Relaxed structures from a DFT study of Ga on Sn's site in Zn2SnO4 (P4122)

They can include metastable forms and reference structures, such as a clean host or a free molecule. Learned potentials proposed many of the starting structures, and made any amorphous part.

A periodic cell (GaO64Sn15Zn32, net moment 1 μB), relaxed in DD-RSH-CAM with forces of up to 0.13 eV/Å left:
112
Lattice="6.133 6.133 -8.6148 6.133 -6.133 -8.6148 -6.133 6.133 -8.6148" pbc="T T T"
Zn 4.745 6.136 -23.71
O 4.533 3.197 -21.637
O 4.556 6.045 -21.601
Zn 6.134 4.741 -21.53
O 7.733 3.202 -21.434
Zn 4.584 7.674 -20.457
O 2.948 4.546 -19.491
Sn 7.581 3.068 -19.385
O 6.231 4.561 -19.44
O 6.227 1.581 -19.343
O 9.066 1.598 -19.275
O 2.929 7.729 -19.279
O 2.921 1.567 -19.217
Zn 4.598 4.574 -18.299
O 7.7 0.092 -17.28
Zn 6.073 1.397 -17.252
O 1.602 2.86 -17.318
O 7.722 2.933 -17.338
O 1.585 6.207 -17.279
O 1.587 9.04 -17.33
O 4.449 0.136 -17.209
O 10.724 0.135 -17.197
Sn 9.178 1.448 -17.227
Ga 3.139 1.56 -17.242
O 4.563 6.224 -17.185
Zn 0.004 7.518 -17.229
Sn 3.073 7.571 -17.232
O 4.534 2.938 -17.149
Zn 1.555 4.549 -16.162
Zn 7.667 4.587 -16.157
Zn 1.558 10.57 -16.054
O 3.191 1.608 -15.251
O -0.083 1.582 -15.174
O 9.335 1.593 -15.182
O 3.199 7.723 -15.182
Zn 4.656 0.015 -15.144
O 6.027 1.574 -15.142
Sn -1.46 3.068 -15.065
Sn 4.654 3.056 -15.107
Zn -1.396 6.131 -15.074
Zn 4.736 6.125 -15.079
O -0.091 7.715 -15.123
Sn -1.464 9.191 -15.069
O 9.335 -1.59 -14.979
O -0.095 4.547 -15.032
O 6.031 4.544 -15.032
O 3.195 4.553 -14.972
O -0.096 10.678 -15.025
Zn 1.587 1.549 -14.052
Zn 7.652 1.541 -14.012
Zn 1.549 7.67 -13.991
O 4.552 -2.937 -13.019
O 4.553 -0.09 -12.979
O -1.597 3.197 -13.023
O 4.538 3.199 -13.039
O -1.587 6.037 -12.964
O 4.556 6.039 -12.965
Sn 3.076 -1.452 -12.913
Zn 6.132 -1.391 -12.932
Sn 9.202 -1.448 -12.927
O 1.587 -0.089 -12.894
O 7.712 -0.094 -12.876
Zn 0.001 4.737 -12.92
Sn 3.068 4.678 -12.925
Zn 6.127 4.723 -12.933
O 1.579 6.038 -12.87
O 7.737 -2.939 -12.809
O 1.592 3.201 -12.825
O 7.721 3.198 -12.819
Zn 4.583 1.549 -11.86
Zn -1.579 7.672 -11.806
O 2.934 -1.589 -10.872
O 2.933 4.539 -10.872
O -3.22 4.552 -10.871
O 6.245 -1.599 -10.806
Zn 1.399 0.008 -10.779
Zn 7.529 -0.004 -10.769
Sn 1.449 3.067 -10.775
Sn 7.58 3.068 -10.768
O 0.083 4.553 -10.813
O 6.244 4.576 -10.808
Zn 1.39 6.131 -10.768
O 6.242 -4.561 -10.698
Sn 7.635 -3.075 -10.749
O 0.091 1.58 -10.723
O 2.93 1.594 -10.669
O 6.221 1.581 -10.722
Zn 4.59 -1.524 -9.706
Zn -1.562 4.628 -9.676
Zn 4.596 4.603 -9.693
Zn 6.068 -4.534 -8.655
O 1.583 0.095 -8.667
O 1.589 2.933 -8.723
O 4.554 0.1 -8.567
Zn 0.001 1.4 -8.619
Sn 3.066 1.459 -8.622
O -4.393 6.11 -8.61
O 4.514 -3.172 -8.509
O -1.603 2.937 -8.511
O 4.539 2.941 -8.507
Zn 1.53 4.588 -7.538
O 3.201 1.589 -6.571
O -0.088 1.575 -6.512
Sn -1.445 3.057 -6.458
O 3.197 -1.597 -6.355
O -0.112 4.564 -6.423
O -2.932 4.512 -6.339
Zn 1.549 1.554 -5.392
Sn 3.061 -1.457 -4.309
O 1.578 -0.091 -4.278
Zn -1.542 1.542 -3.226
Zn 1.44 0.035 -2.21

A periodic cell (GaO64Sn15Zn32, charge -1), relaxed in DD-RSH-CAM with forces of up to 0.20 eV/Å left:
112
Lattice="6.133 6.133 -8.6148 6.133 -6.133 -8.6148 -6.133 6.133 -8.6148" pbc="T T T"
Zn 4.734 6.135 -23.697
O 4.541 3.199 -21.642
O 4.551 6.04 -21.59
Zn 6.135 4.74 -21.541
O 7.729 3.201 -21.435
Zn 4.582 7.679 -20.464
O 2.94 4.553 -19.488
O 6.235 1.579 -19.355
Sn 7.589 3.067 -19.384
O 6.229 4.555 -19.435
O 9.072 1.596 -19.283
O 2.929 7.723 -19.282
O 2.94 1.587 -19.239
Zn 4.581 4.545 -18.287
O 1.626 0.122 -17.269
O 7.705 0.1 -17.285
Zn 6.06 1.398 -17.261
O 1.608 2.913 -17.316
O 7.731 2.942 -17.341
O 1.578 6.226 -17.278
O 1.593 9.067 -17.336
O 4.505 0.123 -17.196
O 10.693 0.101 -17.18
Zn 0.073 1.399 -17.203
Ga 3.066 1.436 -17.233
Sn 9.198 1.457 -17.233
O 4.554 6.225 -17.188
Zn 0.003 7.531 -17.231
Sn 3.067 7.587 -17.231
O 4.523 2.912 -17.148
Zn 1.55 4.546 -16.178
Zn 7.664 4.58 -16.154
O 3.192 1.586 -15.225
O 9.326 1.596 -15.183
O 3.202 7.722 -15.181
Zn 4.673 0.015 -15.14
O -0.103 1.579 -15.109
O 6.03 1.576 -15.133
Sn 4.642 3.047 -15.122
Sn -1.456 3.068 -15.079
Zn -1.399 6.134 -15.074
Zn 4.734 6.122 -15.081
O -0.093 7.712 -15.125
Sn -1.451 9.202 -15.077
O 3.197 -1.606 -14.969
O 9.331 -1.593 -14.973
O 6.024 4.542 -15.039
O -0.097 4.556 -15.03
O 3.192 4.553 -14.979
O -0.09 10.689 -15.034
Zn 1.583 1.546 -14.049
Zn 7.653 1.544 -14.016
Zn 1.549 7.679 -13.999
O 4.543 -2.937 -13.028
O 4.554 -0.095 -12.975
O -1.598 3.202 -13.028
O 4.533 3.195 -13.044
O -1.584 6.044 -12.968
O 4.554 6.041 -12.971
Sn 3.07 -1.451 -12.926
Sn 9.196 -1.458 -12.919
Zn 6.134 -1.402 -12.922
O 1.583 -0.088 -12.882
O 7.712 -0.093 -12.879
Zn -0.003 4.74 -12.924
Sn 3.072 4.675 -12.936
Zn 6.131 4.73 -12.929
O 1.582 6.038 -12.875
O 7.733 -2.936 -12.805
O 1.593 3.2 -12.82
O 7.722 3.196 -12.823
Zn 4.585 1.549 -11.865
Zn -1.584 7.678 -11.801
O 2.937 -1.59 -10.877
O -3.198 4.527 -10.881
O 2.933 4.539 -10.88
O 6.241 -1.592 -10.812
Zn 1.398 0.001 -10.776
Zn 7.531 -0.011 -10.768
Sn 1.449 3.067 -10.77
Sn 7.582 3.067 -10.771
O 0.09 4.556 -10.817
O 6.233 4.559 -10.816
Zn 1.398 6.136 -10.768
O 6.234 -4.558 -10.717
Sn 7.622 -3.088 -10.727
O 0.09 1.578 -10.725
O 2.931 1.594 -10.667
O 6.223 1.577 -10.726
Zn 4.601 -1.553 -9.696
Zn -1.563 4.638 -9.672
Zn 4.595 4.601 -9.696
O 1.579 0.096 -8.665
O 1.592 2.938 -8.72
O 4.552 0.096 -8.57
Zn -0.004 1.398 -8.619
Sn 3.065 1.459 -8.618
O 4.533 -3.192 -8.508
O -1.593 2.935 -8.515
O 4.54 2.938 -8.514
Zn -4.57 4.637 -7.564
Zn 1.535 4.601 -7.539
O 3.202 1.595 -6.569
O -0.09 1.577 -6.509
Sn -1.451 3.065 -6.466
O 3.195 -1.59 -6.359
O -0.103 4.559 -6.419
Zn 1.547 1.55 -5.37
Sn 3.062 -1.451 -4.311
O 1.578 -0.094 -4.26
Zn -1.521 1.545 -3.22
Zn 1.456 0.015 -2.096

A periodic cell (GaO64Sn15Zn32, net moment 1 μB), relaxed in DD-RSH-CAM with forces of up to 0.16 eV/Å left:
112
Lattice="6.133 6.133 -8.6148 6.133 -6.133 -8.6148 -6.133 6.133 -8.6148" pbc="T T T"
Zn 4.736 6.132 -23.693
O 4.539 3.2 -21.642
O 4.551 6.036 -21.592
Zn 6.131 4.737 -21.544
O 7.728 3.195 -21.441
Zn 4.583 7.669 -20.474
O 2.935 4.549 -19.487
Sn 7.586 3.06 -19.395
O 6.225 4.545 -19.433
O 6.207 1.567 -19.298
O 9.061 1.591 -19.283
O 2.932 7.725 -19.283
O 2.94 1.599 -19.217
Zn 4.577 4.548 -18.298
O 1.659 0.143 -17.26
O 7.686 0.121 -17.273
O 1.597 2.941 -17.319
O 7.74 2.949 -17.339
O 1.572 6.229 -17.279
O 1.601 9.074 -17.339
O 10.696 0.091 -17.181
Zn 0.055 1.389 -17.21
Sn 9.217 1.45 -17.238
Ga 2.985 1.547 -17.224
Zn 6.177 1.543 -17.193
O 4.547 6.215 -17.182
Sn 3.059 7.581 -17.233
O 4.529 2.864 -17.149
Zn 1.534 4.574 -16.169
O 3.227 1.538 -15.253
O 9.333 1.594 -15.187
O 3.207 7.738 -15.185
O -0.094 1.579 -15.119
O 6.033 1.575 -15.137
Sn -1.45 3.068 -15.079
Sn 4.639 3.055 -15.109
Zn -1.403 6.139 -15.074
Zn 4.738 6.132 -15.079
O -0.092 7.711 -15.127
Sn -1.449 9.2 -15.078
O 3.227 -1.558 -14.988
O 9.331 -1.595 -14.974
O 6.018 -1.541 -15.048
Zn 4.714 0.056 -14.963
O 3.188 4.539 -14.981
O 6.021 4.538 -15.044
O -0.099 4.56 -15.028
O -0.087 10.688 -15.035
Zn 1.58 1.533 -14.048
Zn 7.681 1.544 -14.002
Zn 1.547 7.673 -14.008
O 4.54 -2.934 -13.035
O -1.602 3.199 -13.031
O 4.529 3.19 -13.047
O -1.586 6.045 -12.962
O 4.551 6.04 -12.977
Sn 3.066 -1.459 -12.922
Sn 9.195 -1.459 -12.922
Zn 6.139 -1.421 -12.902
O 1.587 -0.096 -12.885
O 4.555 -0.097 -12.93
O 7.708 -0.096 -12.88
Zn -0.003 4.739 -12.939
Sn 3.064 4.676 -12.93
Zn 6.132 4.739 -12.921
O 1.579 6.04 -12.871
O 7.726 -2.934 -12.812
O 1.6 3.19 -12.833
O 7.717 3.198 -12.827
Zn 4.582 1.561 -11.835
Zn -1.591 7.681 -11.808
O 2.929 -1.6 -10.877
O -3.203 4.518 -10.896
O 2.932 4.539 -10.879
O 6.233 -1.59 -10.809
Zn 1.395 -0.006 -10.772
Zn 7.527 -0.011 -10.769
Sn 1.461 3.057 -10.785
Sn 7.578 3.062 -10.773
O 0.097 4.545 -10.835
O 6.239 4.563 -10.813
Zn 1.394 6.132 -10.761
O 6.235 -4.559 -10.711
Sn 7.605 -3.079 -10.743
O 0.09 1.579 -10.728
O 2.93 1.589 -10.661
O 6.223 1.577 -10.72
Zn -1.556 4.445 -9.799
Zn 4.593 -1.55 -9.689
Zn 4.598 4.59 -9.696
O 1.576 0.098 -8.667
O 1.594 2.939 -8.73
O -1.67 6.182 -8.704
O 4.548 0.094 -8.569
Zn -0.003 1.389 -8.622
Zn 6.128 1.401 -8.614
Sn 3.067 1.458 -8.61
O 4.535 -3.197 -8.508
O -1.588 2.921 -8.521
O 4.541 2.935 -8.514
Zn -4.577 4.637 -7.565
Zn 1.54 -1.533 -7.535
Zn 1.541 4.601 -7.546
O 3.201 1.595 -6.564
O -0.092 1.591 -6.514
Sn -1.449 3.08 -6.471
O 3.196 -1.592 -6.365
Zn 1.549 1.548 -5.374
Sn 3.06 -1.45 -4.324
O 1.578 -0.093 -4.259
Zn -1.522 1.541 -3.221
Zn 1.466 0.015 -2.096

A periodic cell (GaO64Sn15Zn32, net moment 1 μB), relaxed in HSE06 with forces of up to 0.13 eV/Å left:
112
Lattice="6.133 6.133 -8.6148 6.133 -6.133 -8.6148 -6.133 6.133 -8.6148" pbc="T T T"
Zn 4.76 6.133 -23.707
O 4.544 3.197 -21.628
O 4.564 6.064 -21.601
Zn 6.136 4.754 -21.533
O 7.723 3.2 -21.442
Zn 4.577 7.68 -20.456
O 2.946 4.558 -19.483
Sn 7.573 3.064 -19.386
O 6.216 4.562 -19.44
O 6.206 1.568 -19.339
O 9.069 1.585 -19.284
O 2.927 7.718 -19.288
O 2.928 1.569 -19.225
Zn 4.59 4.567 -18.299
O 7.681 0.076 -17.281
Zn 6.06 1.381 -17.257
O 1.59 2.878 -17.31
O 7.716 2.926 -17.327
O 1.579 6.193 -17.281
O 1.579 9.052 -17.319
O 1.731 0.029 -17.237
O 4.425 0.117 -17.208
O 10.74 0.108 -17.194
Sn 9.184 1.434 -17.226
Ga 3.108 1.553 -17.236
O 4.533 2.929 -17.161
O 4.567 6.208 -17.183
Zn 0.006 7.509 -17.229
Sn 3.071 7.566 -17.23
Zn 1.557 4.549 -16.162
Zn 7.673 4.577 -16.157
Zn 1.563 10.641 -16.103
O -0.064 1.569 -15.161
O 3.189 1.595 -15.238
O 6.04 1.56 -15.152
O 9.331 1.581 -15.173
O 3.202 7.714 -15.17
Zn 4.659 0.015 -15.134
Sn -1.448 3.062 -15.066
Sn 4.66 3.052 -15.111
Zn -1.383 6.131 -15.075
Zn 4.75 6.123 -15.078
O -0.073 7.709 -15.125
Sn -1.449 9.195 -15.071
O 3.198 -1.605 -14.971
O 9.335 -1.58 -14.992
O 6.047 4.543 -15.033
O -0.08 4.551 -15.03
O 3.196 4.559 -14.986
O -0.073 10.688 -15.029
Zn 7.653 1.548 -14.015
Zn 1.594 1.552 -14.045
Zn 1.556 7.68 -13.994
O 4.559 -2.937 -13.009
O 4.556 -0.075 -12.979
O -1.589 3.196 -13.015
O 4.546 3.199 -13.031
O -1.582 6.059 -12.968
O 4.562 6.057 -12.966
Sn 3.073 -1.445 -12.914
Zn 6.132 -1.379 -12.933
Sn 9.203 -1.438 -12.929
O 1.582 -0.071 -12.888
O 7.707 -0.074 -12.877
Sn 3.069 4.686 -12.928
Zn 6.13 4.734 -12.931
Zn -0.002 4.752 -12.921
O 1.575 6.056 -12.87
O 7.728 -2.934 -12.824
O 1.582 3.201 -12.833
O 7.713 3.197 -12.833
Zn 4.576 1.556 -11.861
Zn -1.588 7.68 -11.81
O 2.935 -1.586 -10.858
O -3.211 4.547 -10.862
O 2.932 4.549 -10.864
Sn 7.624 -3.072 -10.753
O 6.226 -1.592 -10.813
Zn 1.389 0.005 -10.775
Zn 7.514 -0.003 -10.771
Sn 1.438 3.067 -10.772
Sn 7.572 3.066 -10.769
O 0.066 4.56 -10.812
O 6.229 4.581 -10.807
Zn 1.382 6.13 -10.773
O 6.228 -4.568 -10.692
O 0.074 1.572 -10.721
O 2.929 1.585 -10.679
O 6.203 1.575 -10.722
Zn 4.591 -1.54 -9.702
Zn -1.571 4.613 -9.677
Zn 4.591 4.59 -9.695
O 1.579 0.074 -8.666
O 1.581 2.933 -8.71
Zn 6.111 -4.588 -8.638
O 4.561 0.079 -8.567
Zn 0.003 1.387 -8.618
Sn 3.066 1.448 -8.622
O 4.544 -3.195 -8.523
O -1.592 2.938 -8.52
O 4.547 2.94 -8.519
Zn 1.536 4.579 -7.536
O 3.203 1.581 -6.56
O -0.071 1.57 -6.51
Sn -1.44 3.057 -6.459
O 3.198 -1.592 -6.368
O -0.101 4.576 -6.427
Zn 1.558 1.557 -5.385
Sn 3.06 -1.446 -4.308
O 1.573 -0.074 -4.264
Zn -1.54 1.548 -3.223
Zn 1.441 0.029 -2.177
